DFT results

According to r²SCAN+rVV10, the reaction O-H* + HfCp2Cl2 → O-Hf(C5H5)Cl2* + CpH (HfCp2Cl2 = dichlorobis(cyclopentadienyl)hafnium) at a full inhibitor layer of (dimethylamino)trimethylsilane (bound by SiMe3(NMe2) + H* → SiC3H9* + C2H7N; 2.8 per nm²) on amorphous SiO2 with 4.1 OH/nm² (supercell area of 1.45 nm²) (remark: not checked against measurements; a higher saddle may lie on the way; a spectator ligand has slipped on or left its metal; one patch of a glass that a learned potential made; the slab has a lower form) has a transition-state energy referenced to the reactants at infinite separation of 3.33 eV, a transition-state energy relative to the adsorbed state of 3.96 eV and a transition-state energy difference between the inhibited and uninhibited surfaces (inhibited − uninhibited, each at its best site) of 3.26 eV.